Q: What does r²SCAN+U give for Ni3Nb(PO4)4 (Pm)?
A: The average Bader charge of Ni is 1.48 e, the average Bader charge of Nb is 2.92 e, the average Bader charge of P is 3.86 e and the average Bader charge of O is -1.42 e.

Task: estimate the r²SCAN result for Ga$_{2}$TeS$_{2}$ (No. 9).
Answer: average Bader charge of Ga 1.11 e, average Bader charge of Te -0.41 e and average Bader charge of S -0.91 e

Task: estimate the r²SCAN result for YNiZn$_{4}$ (No. 51).
Answer: average Bader charge of Y 1.63 e, average Bader charge of Ni -0.73 e and average Bader charge of Zn -0.22 e

Task: estimate the r²SCAN+rVV10 result for Ba$_{4}$GeP$_{4}$ (No. 218).
Answer: average Bader charge of Ba 1.35 e, average Bader charge of Ge 0.51 e and average Bader charge of P -1.47 e

Q: What does r²SCAN+rVV10 give for Ag$_{2}$HgBr$_{3}$Cl (No. 8)?
A: The average Bader charge of Ag is 0.54 e, the average Bader charge of Hg is 0.79 e, the average Bader charge of Br is -0.44 e and the average Bader charge of Cl is -0.56 e.

Q: What does r²SCAN give for Ca2H6Mn (#225)?
A: The average Bader charge of Ca is 1.48 e, the average Bader charge of Mn is 0.57 e and the average Bader charge of H is -0.59 e.

Task: estimate the r²SCAN result for SrIrPdGaSn (P4/nmm).
Answer: average Bader charge of Sr 1.43 e, average Bader charge of Ir -1.40 e, average Bader charge of Pd -0.74 e, average Bader charge of Ga 0.44 e and average Bader charge of Sn 0.26 e

Task: estimate the r²SCAN result for VFe$_{2}$Pd$_{9}$ (No. 123).
Answer: average Bader charge of V 1.29 e, average Bader charge of Fe 0.84 e and average Bader charge of Pd -0.33 e